Q: What does HSE06 + spin-orbit coupling give for electrons in high-temperature clinoenstatite (MgSiO3) (space group C2/c)?
A: The highest power factor over relaxation time (300 K) is 2.8 ×10¹⁰ W/(m K² s), the highest power factor over relaxation time (600 K) is 7.7 ×10¹⁰ W/(m K² s) and the highest power factor over relaxation time (900 K) is 14 ×10¹⁰ W/(m K² s).

Task: estimate the HSE06 + spin-orbit coupling result for mobile holes (h⁺) in triclinic C2H6BiN9OS (space group P-1).
Answer: Seebeck coefficient at 300 K (doping 1e+18 per cm³) 651 μV/K, Seebeck coefficient at 300 K (doping 1e+19 per cm³) 453 μV/K, Seebeck coefficient at 300 K (doping 1e+20 per cm³) 256 μV/K and Seebeck coefficient at 300 K (doping 1e+21 per cm³) 76 μV/K